Computed values

* Sr2OPo (P4/nmm), neutral Sr vacancy (10-fold site), 32-atom cell: r2SCAN average outward displacement of the defect's nearest neighbors 1.188 Å, largest host-atom relaxation distance 1.188 Å
* PbCd3SSe3 (Pmm2), neutral Pb_S, 32-atom cell: r2SCAN average outward displacement of the defect's nearest neighbors 0.179 Å, largest host-atom relaxation distance 1.346 Å
* Sr4Zn3Ga (Pmm2), neutral v_Sr (next to 2 Ga and 5 Zn), 32-atom cell: r2SCAN average outward displacement of the defect's nearest neighbors 0.064 Å, largest host-atom relaxation distance 0.276 Å
* IrRh6Zn (P4/mmm), neutral v_Rh (next to 8 Rh and 4 Zn), 32-atom cell: r2SCAN average outward displacement of the defect's nearest neighbors -0.020 Å, largest host-atom relaxation distance 0.055 Å
* MgZnO2 (P3m1), neutral v_O (site 4 of 6), 36-atom cell: r2SCAN average outward displacement of the defect's nearest neighbors -0.091 Å, largest host-atom relaxation distance 0.326 Å
* Zr3Ta5C8 (C2/m), neutral Ta vacancy (site 3 of 3), 48-atom cell: r2SCAN average outward displacement of the defect's nearest neighbors 0.110 Å, largest host-atom relaxation distance 0.113 Å
* Ta2Nb5Rh (I4/mmm), neutral Rh-on-Nb antisite (next to 2 Nb, 2 Rh and 4 Ta), 32-atom cell: r2SCAN average outward displacement of the defect's nearest neighbors -0.005 Å, largest host-atom relaxation distance 0.087 Å
* Mg3Pb4S7 (R-3m), neutral v_Mg (site 2 of 2), 42-atom cell: r2SCAN average outward displacement of the defect's nearest neighbors 0.196 Å, largest host-atom relaxation distance 0.278 Å
* TaPtAl (F-43m), neutral Pt_Ta, 24-atom cell: r2SCAN average outward displacement of the defect's nearest neighbors 0.066 Å, largest host-atom relaxation distance 0.066 Å
* Ru5Pt3 (Cmm2), neutral Pt_Ru (next to 6 Pt and 6 Ru), 32-atom cell: r2SCAN average outward displacement of the defect's nearest neighbors 0.026 Å, largest host-atom relaxation distance 0.036 Å
* ZrMoN2 (R-3), neutral Zr vacancy (site 2 of 2), 48-atom cell: r2SCAN average outward displacement of the defect's nearest neighbors 0.056 Å, largest host-atom relaxation distance 0.202 Å
* Ga2Al2AsSb3 (C2), neutral Ga_As, 32-atom cell: r2SCAN average outward displacement of the defect's nearest neighbors 0.004 Å, largest host-atom relaxation distance 0.068 Å
* Au5AgSi (P4/mmm), neutral v_Si, 28-atom cell: r2SCAN average outward displacement of the defect's nearest neighbors -0.072 Å, largest host-atom relaxation distance 0.073 Å
* Mo2Zn9Al3 (P-3m1), neutral Mo vacancy, 42-atom cell: r2SCAN average outward displacement of the defect's nearest neighbors -0.055 Å, largest host-atom relaxation distance 0.088 Å
* LaHCl2 (P6_3/mmc), neutral v_La, 32-atom cell: r2SCAN+D3(BJ) average outward displacement of the defect's nearest neighbors -0.604 Å, largest host-atom relaxation distance 2.340 Å
* Ba2 O6 U1 Zn1 (Fm-3m, cubic), neutral U-on-Zn antisite defect, 40-atom cell: PBEsol (remark: doubtful: the result may have an error that comes from the set-up or the analysis) average outward displacement of the defect's nearest neighbors -0.065 Å
* TaNbRu4Rh2 (Pmm2), neutral Ru vacancy (site 4 of 4), 32-atom cell: r2SCAN average outward displacement of the defect's nearest neighbors -0.010 Å, largest host-atom relaxation distance 0.036 Å
* Ca2Pd4AgSb3 (P-4m2), neutral Pd-on-Sb antisite (4-fold site), 30-atom cell: r2SCAN average outward displacement of the defect's nearest neighbors 0.059 Å, largest host-atom relaxation distance 0.261 Å
* Zr3MoC2N2 (P1), neutral Zr_Mo, 32-atom cell: r2SCAN average outward displacement of the defect's nearest neighbors 0.019 Å, largest host-atom relaxation distance 0.137 Å
* Zn2Cr3GaSe8 (R-3m), neutral v_Se (next to 2 Cr, 1 Ga and 1 Zn), 28-atom cell: r2SCAN (remark: not the ground state) average outward displacement of the defect's nearest neighbors 0.317 Å, largest host-atom relaxation distance 0.770 Å
* Nb6RuAu (Pm-3), neutral Ru vacancy, 32-atom cell: r2SCAN average outward displacement of the defect's nearest neighbors 0.006 Å, largest host-atom relaxation distance 0.026 Å
* TaW3Mo2N6 (P3m1), neutral v_N (site 3 of 6), 48-atom cell: r2SCAN average outward displacement of the defect's nearest neighbors -0.135 Å, largest host-atom relaxation distance 0.163 Å
* V6CrGe (Pm-3), neutral Va_V, 32-atom cell: r2SCAN average outward displacement of the defect's nearest neighbors -0.012 Å, largest host-atom relaxation distance 0.252 Å
* Y2Cu2GeSn (P3m1), neutral v_Y (site 1 of 2), 24-atom cell: r2SCAN average outward displacement of the defect's nearest neighbors -0.058 Å, largest host-atom relaxation distance 0.281 Å